Calculated properties

r²SCAN predicts that AgAuSn₂Sb₂ [P4̄m2] has an average volume per atom of 26 Å³/atom.

GGA-PBEsol predicts that the (100) In₄GaNAs₄ surface [I4̄] (film 9.1 angstroms in thickness) has an ionization potential (IP) of 5.0 eV.

r²SCAN predicts that Y4P3Sb [Cmmm] has a crystal density of 4.815 g cm⁻³, a mean NN distance of 2.865 Å, a unit-cell edge length a of 8.250 Å, a cell parameter along the b axis of 11.64 Å, a lattice parameter c of 4.097 Å and an avg. distance from P to its 6 NNs of 2.880 Å.

HSE predicts that the (112̄0) SrRh₂O₆ surface [P3̄1m] (film 7.8 angstroms in thickness) (remark: doubtful: the cells may be in different spin or electronic states, so their differences needn't come from the stated change) has an ionization potential (IP) of 6.3 eV.

SevenNet-0 (machine-learned potential) gives the Fe_{Sb} defect (next to 3 Se and 3 Te) in Sb₂Se₂Te [R3m] (1/14 substitution) (remark: doubtful: it includes the strain energy of another functional's geometry) a substitutional energy of 0.8 eV.

PET-OMat-S (machine-learned potential) gives the (101̄0) K₅CuSb₂ surface [R3̄m] (film 5.1 angstroms in thickness) a surface energy σ of 0.2 J m⁻².

HSE predicts that a (101) film of RhAuIn4 (about 7 Å thick ({111} on the underlying cubic axes), with Tl for the outermost In) (remark: doubtful) has an electronic DOS in a window of about ±0.2 eV centered on the Fermi energy of 0.422 states/eV per atom.

r²SCAN predicts that a neutral Mo vacancy in RbLaMo2O8 [P4/nnc] (24-atom cell) has a net spin magnetisation per cell of 2 μ_B and a largest atomic spin magnetic moment of 0.352 μ_B.